First-principles data

Crystal & Symmetry & Method & Result \\
\hline
DyBiSbAsSe6 & P21/m & r2SCAN+rVV10 & V/N 28.2 Å³ per atom \\
AuCo2O4H & R-3m & r2SCAN+U & net magnetic moment μ 0.00 μB/atom \\